Simulation summary

- hexagonal InPtLa (10-10) in P-62m, 13.4-Å-thick slab: r2SCAN+SOC work function 2.9 eV
- tetragonal FeMnV2 (110) in P4/mmm, 8.0-Å-thick slab: GGA-PBEsol (remark: doubtful) work function 4.8 eV
- gamma-CuTi (100) in P4/nmm, 4.7-Å-thick slab: GGA-PBEsol work function 3.7 eV
- B2 NiMn in Pm-3m, (110) surface, 6.1 Å film: GGA-PBEsol work function 4.7 eV